orthorhombic Au4Bi4O4SSe3 in Imm2, orthorhombic | r²SCAN | mixing enthalpy with respect to Cmme AuBiOS and Cmme AuBiOSe 1.949 meV atom⁻¹